{"formula": "CaHfZrN3", "sg": "P3m1", "case": "wavelength: 555, thickness: 200", "xc": "PBEsol, for the best-conducting or the mean polarisation", "remark": "above a zero of ε1 at 1.23 eV that is too damped to count", "first plasmon energy E_p (best-conducting or mean polarisation) [eV]": 1.77}
{"formula": "Ca5Sm2Rh", "sg": "C2/m", "xc": "r2SCAN, for the best-conducting or the mean polarisation", "first plasmon energy E_p (best-conducting or mean polarisation) [eV]": 9.77}
{"formula": "Lu2Sc4SiS5", "sg": "Cmcm", "xc": "r2SCAN, for the best-conducting or the mean polarisation", "remark": "above a zero of ε1 at 1.83 eV that is too damped to count", "first plasmon energy E_p (best-conducting or mean polarisation) [eV]": 18.81}
{"formula": "Mg6GaGe2", "sg": "P-62m", "xc": "r2SCAN, for the best-conducting or the mean polarisation", "remark": "above a zero of ε1 at 1.26 eV that is too damped to count", "first plasmon energy E_p (best-conducting or mean polarisation) [eV]": 13.54}
{"formula": "ordered Rb0.25K0.75Si2", "sg": "P6/mmm", "xc": "r2SCAN, for the best-conducting or the mean polarisation", "first plasmon energy E_p (best-conducting or mean polarisation) [eV]": 1.92}
{"formula": "GaAl2", "sg": "P4/nmm", "xc": "r2SCAN+rVV10, for the best-conducting or the mean polarisation", "first plasmon energy E_p (best-conducting or mean polarisation) [eV]": 14.99}
{"formula": "MgAl2Zr7N11", "sg": "Cm", "xc": "r2SCAN, for the best-conducting or the mean polarisation", "remark": "above a zero of ε1 at 1.75 eV that is too damped to count", "first plasmon energy E_p (best-conducting or mean polarisation) [eV]": 15.79}
{"formula": "Sc8N7", "sg": "Fm-3m", "xc": "r2SCAN, for the best-conducting or the mean polarisation", "remark": "above a zero of ε1 at 0.99 eV that is too damped to count", "first plasmon energy E_p (best-conducting or mean polarisation) [eV]": 13.06}